CdHgTe2(100) [Pmn2_1], 4.6 Å film | HSEsol | computed band gap: 2.60 eV
TiMo [Cmmm], (010) surface, 7.0 Å film | GGA-PBEsol | density of states within about 0.2 eV of the Fermi level: 1.296 states/eV per atom
Cu2GaInO4 [P-3m1], magnesium replacing gallium, 1 in 4 | GGA-PBE | substitution energy: -1.51 eV
LaScO3 [P21/m] | GGA-PBE | density: 4.741 g/cm³ | mean distance to the nearest neighbour: 2.099 Å | lattice constant a: 6.174 Å | lattice constant b: 4.017 Å | lattice constant c: 6.846 Å | β of the conventional cell: 106.9 °; vs experiment: LaScO3 (perovskite, Pnma): density = 5.786 g/cm³ (from unit-cell volume)
tellurium(0001) [P3_121], 4.0 Å film | LDA | surface energy: 0.67 J/m2
C2CrTi [R-3m] | GGA-PBE | volume: 9.2 Å³/atom
GeHf4O16SiSn2 [Pmmm] | GGA-PBE | density: 7.726 g/cm³ | mean distance to the nearest neighbour: 1.960 Å | lattice constant a: 6.253 Å | lattice constant b: 6.693 Å | lattice constant c: 6.717 Å | mean distance from Si to its 6 nearest neighbours: 1.873 Å
Ge2Hf3O16Si2Sn [P1] | GGA-PBEsol | density: 3.526 g/cm³ | mean distance to the nearest neighbour: 1.725 Å | lattice constant a: 8.088 Å | lattice constant b: 8.093 Å | lattice constant c: 9.815 Å | mean distance from Sn to its 4 nearest neighbours: 1.937 Å